W3Au5 (space group Im-3m)
functional: DFT-PBE
remark: doubtful: the cell and its end members may not have kept one structure
energy of mixing from W and Au in the Im-3m structure: 714.9 meV/atom